{"formula": "reaction Ru(C2H4)Cp(CO)2* → RuCp(CO)2* + C2H4* on Ru(0001)", "xc": "rev-vdW-DF2", "remark": "this method puts whole depositions too far uphill", "reaction energy (each species adsorbed separately) [eV]": -0.07}
{"formula": "O-precovered Mo(110) (θ = 0.5 ML, threefold hollows, 2×1 structure)", "case": "reaction aniline → C6H6N* + H* (by C-H scission, with the H going to the surface's O), 1.12 nm² periodic slab model", "xc": "optB88-vdW//r2SCAN+rVV10", "remark": "not checked against measurements", "reaction energy (from the separated reactants to the adsorbed products) [eV]": -0.58}